Computed values

Q: What does DD-RSH-CAM give for a K-for-Mo substitution in hexagonal MoTe2 (remark: this charge state isn't settled)?
A: The d_min(K–Te), q = -3 is 2.99 Å and the off-center distance of the K dopant, charge state -3 is 0.09 Å.

Q: What does DD-RSH-CAM give for K on Cd's site in zinc-blende CdTe (F-43m)?
A: The d_min(K–Te), q = +1 is 3.40 Å, the off-center distance of the K dopant, charge state +1 is 1.52 Å, the d_min(K–Te), q = -1 is 3.11 Å and the off-center distance of the K dopant, charge state -1 is 2.18 Å.